{"compound": "SrRh2GeAs", "space_group": "I4mm", "method": "DFT-r2SCAN", "volume [Å³/atom]": 19}
{"compound": "Ta2Ru5Ge", "space_group": "No. 55", "method": "DFT-r2SCAN", "volume [Å³/atom]": 15}
{"compound": "Pd5Al2", "space_group": "Pnma", "method": "DFT-r2SCAN", "volume [Å³/atom]": 14}
{"compound": "Fe3Rh2", "space_group": "No. 123", "method": "DFT-r2SCAN", "volume [Å³/atom]": 13}